Simulation summary

We ran r2SCAN on Ta$_{2}$SrN$_{4}$ (space group Cmcm, No. 63) (remark: has imaginary modes; without LO-TO splitting) and found that its highest-frequency Γ mode without LO–TO splitting is 866 cm⁻¹.

We ran HSE06 on the Pt 4f7/2 core level of Pt2Sc2O7 (space group Fd-3m) and found that its VBM-referenced binding energy (BE) is 71.56 eV.

We ran r2SCAN on ordered In$_{0.5}$Ga$_{0.5}$N (space group I-42d, No. 122) and found that its largest linear electro-optic coefficient is 1.85 pm/V, its max. electro-optic FOM (n³r) is 34.1 pm/V and its largest electro-optic n³r normalised to the permittivity along the field is 2.84 pm/V.

We ran HSE06 with spin–orbit coupling on electrons in the conduction band of AuAgO$_{2}$ (space group P2$_{1}$/c, No. 14) and found that its highest power factor normalised by the relaxation time at 300 K is 12 ×10¹⁰ W/(m K² s), its highest power factor normalised by the relaxation time at 600 K is 30 ×10¹⁰ W/(m K² s) and its highest power factor normalised by the relaxation time at 900 K is 47 ×10¹⁰ W/(m K² s).

When Na$_{6}$O$_{9}$S$_{2}$ (space group Fm-3m, No. 225) is calculated with r2SCAN (remark: without LO-TO splitting), the highest-frequency Γ mode without LO–TO splitting is 1133 cm⁻¹.

We ran r2SCAN on Nb$_{2}$ZrC$_{2}$ (space group Immm, No. 71) and found that its superconducting transition temperature for μ* = 0.10 is 0.00 K and its superconducting transition temperature for μ* = 0.16 is 0.00 K.

When NaBS$_{2}$O$_{8}$ (space group P2/c, No. 13) is calculated with r2SCAN, the hull distance is 0.0 meV per atom, the cohesive energy per atom is 4.76 eV per atom and the density is 2.46 g/cc.

When InTe (space group P-6m2, No. 187) (at T = 600 K) is calculated with r2SCAN+rVV10, the median phonon mean free path for heat conduction is 38 nm, the median group speed of heat-conducting phonon modes is 1.4 km s⁻¹ and the median τ of heat-carrying phonons is 21 ps.

When BaSeS3 (space group Pnma) (at 600 K) is calculated with r2SCAN+rVV10, the lattice thermal conductivity (k$_{L}$) is 0.67 W/(m K), the κ$_{lat}$ without phonon-isotope scattering is 0.67 W/(m K), the phonon thermal conductivity for a grain size of 100 nm is 0.60 W/(m K), the phonon thermal diffusivity D$_{ph}$ is 0.43 mm²/s, the volumetric specific heat at constant volume is 1.54 MJ/(m³ K) and the mode-heat-capacity-weighted average anharmonic linewidth as a percentage of frequency is 8.0.

When Ta$_{2}$Ca$_{3}$O$_{8}$ (space group C2/c, No. 15) is calculated with r2SCAN (remark: without LO-TO splitting), the highest-frequency Γ mode without LO–TO splitting is 788 cm⁻¹.

We ran r2SCAN+rVV10 on HgCs$_{2}$Se$_{2}$ (space group Pbam, No. 55) (at T = 300 K) and found that its median phonon mean free path for heat conduction is 8.9 nm, its median group speed of heat-conducting phonon modes is 1.0 km s⁻¹ and its median τ of heat-carrying phonons is 8.5 ps.

When Al$_{2}$Ca$_{5}$Si$_{2}$N$_{8}$ (space group Pbcn, No. 60) (at T = 300 K) is calculated with r2SCAN, the percentage ratio of third-order to harmonic forces under classical thermal sampling is 14, the percentage share of four-phonon interactions in the scattering of heat-conducting phonons is 11 and the Wigner coherence term as a percentage of total κ$_{L}$ is 17.

When Ga$_{3}$Os (space group P4$_{2}$/mnm, No. 136) (at T = 600 K) is calculated with r2SCAN, the phonon thermal conductivity in the a direction inside one 100 nm grain is 2.4 W/(m K), the phonon thermal conductivity in the b direction inside one 100 nm grain is 2.4 W/(m K) and the intragranular κ$_{lat}$ along the c axis (grain size 100 nm) is 2.0 W/(m K).

When Tb$_{3}$WO$_{9}$B (space group P6$_{3}$, No. 173) is calculated with r2SCAN (remark: signs depend on the cell's orientation), the piezoelectric tensor component e$_{14}$ is -0.23 C/m², the piezoelectric tensor component e$_{15}$ is 0.62 C/m², the piezoelectric tensor component e$_{31}$ is 0.32 C/m² and the piezoelectric tensor component e$_{33}$ is 0.44 C/m².

We ran r2SCAN on UNa$_{4}$O$_{5}$ (space group I4/m, No. 87) (at T = 600 K) and found that its percentage ratio of third-order to harmonic forces under classical thermal sampling is 24, its percentage share of four-phonon interactions in the scattering of heat-conducting phonons is 24 and its Wigner coherence term as a percentage of total κ$_{L}$ is 18.

When electrons in Ba3Lu4O9 (space group R3) is calculated with r2SCAN with spin–orbit coupling, the thermoelectric power (TEP) at 900 K with doping of 1e+18 per cubic centimetre is -703 μV/K, the thermoelectric power (TEP) at 900 K with doping of 1e+19 per cubic centimetre is -505 μV/K, the thermoelectric power (TEP) at 900 K with doping of 1e+20 per cubic centimetre is -314 μV/K and the thermoelectric power (TEP) at 900 K with doping of 1e+21 per cubic centimetre is -146 μV/K.